Computed values

## BiTa7O19 (space group P6322)
DFT (r2SCAN) results
remark: signs depend on the cell's orientation
electronic contribution to the electro-optic coefficient r41: 0.00 pm/V